Q: What does DFT-LDA give for Tl2ClI [Amm2] (-3% [100] uniaxial strain)?
A: The electron band mass is 0.31 m_0.

Q: What does optB88-vdW give for CuCd [Pm-3m]?
A: The electronic density of states near the Fermi level (within about 0.2 eV) is 0.261 states/eV per atom and the mean Fermi velocity ⟨vF⟩ is 14.18 10⁵ m/s.